Computed values

* B2 nickel monoaluminide in #221, Nb_Ni: PBEsol (remark: not checked against measurements) isotropic elastic dipole (positive for lattice expansion) 12.6 eV
* Au (gold) in #225, Hf_Au: RPBE (remark: the same calculation in PBEsol missed its lab check) isotropic elastic dipole (positive for lattice expansion) 1.8 eV